DFT results

crystal	symmetry	case	expt.	theory	remark	result
MgScIr$_4$	#216	+1% [111] uniaxial strain	-	r2SCAN+SOC	-	density of states within about 0.2 eV of the Fermi energy 0.877 states/eV per atom
MoCl3	Pm-3m	at 1 GPa	-	r²SCAN	-	density of states within about 0.2 eV of the Fermi energy 1.153 states/eV per atom; mean Fermi speed 3.659 10⁵ m/s
Nb4Al3Mo2	P-3m1	-	-	HSE06	-	density of states within about 0.2 eV of the Fermi energy 0.585 states/eV per atom; single-crystal elastic constant C11 246.2 GPa; single-crystal elastic constant C12 174.0 GPa; single-crystal elastic constant C13 117.9 GPa; single-crystal elastic constant C33 333.2 GPa; single-crystal elastic constant C44 38.62 GPa
L12 Fe$_3$Ga	-	-1.5% [111] uniaxial strain	unstrained Fe3Ga (Fm-3m): ordered moment 2.18 μB (for Fe, 298 K, site D)	optPBE-vdW	-	density of states within about 0.2 eV of the Fermi energy 0.536 states/eV per atom; mean Fermi speed 2.728 10⁵ m/s; near-E$_F$ spin polarization -25.22 %; highest spin moment of any atom 2.348 Bohr magnetons; E$_{strained}$ − E$_{unstrained}$ 2.569 meV atom⁻¹; applied uniaxial stress (σ > 0 for tension) -4.283 GPa
BaMg$_5$Ni$_2$	#71	constrained to the BaMg$_5$Au$_2$ lattice	-	vdW-DF-C09	-	density of states within about 0.2 eV of the Fermi energy 0.669 states/eV per atom
MoRu$_5$	#65	(001)-plane biaxial strain: +2%	-	r2SCAN+rVV10	-	density of states within about 0.2 eV of the Fermi energy 1.050 states/eV per atom
ordered CoGa$_{0.8}$Al$_{0.2}$	#123	-	-	LDA	doubtful: the average over energy may be far from the value at the Fermi level itself, and can even change the other way	density of states within about 0.2 eV of the Fermi energy 0.641 states/eV per atom
YCrFeCoC	Pmmm	-1.5% biaxial strain in the (001) plane	-	LDA	-	density of states within about 0.2 eV of the Fermi energy 0.918 states/eV per atom; near-E$_F$ spin polarization -8.99 %; highest spin moment of any atom 0.984 Bohr magnetons; E$_{strained}$ − E$_{unstrained}$ 6.938 meV atom⁻¹; average in-plane normal stress (+ tensile, − compressive) -6.854 GPa